Computed values

With r2SCAN+rVV10, we obtain for La3P2Se (space group Immm) a bare conduction-electron plasma energy Ep of 3.76 eV, an energy of the lowest-lying plasmon of 1.25 eV, a transparency window width above the plasmon energy of 0.53 eV, a solar absorptance of an opaque sample of 64 %, a daylight transmittance of a 10 nm film of 56 % and a hyperbolic bandwidth of 0.00 eV.
With r2SCAN, we obtain for Cu₁₀YLa (space group Pmmm, no. 47) a bare conduction-electron plasma energy Ep of 4.98 eV, a smallest principal Drude plasma energy ħω_p of 3.87 eV, an energy of the lowest-lying plasmon of 9.62 eV, a −ε1/ε2 at 633 nm of 0.82, a solar absorptance of an opaque sample of 31 % and a daylight transmittance of a 10 nm film of 40 %.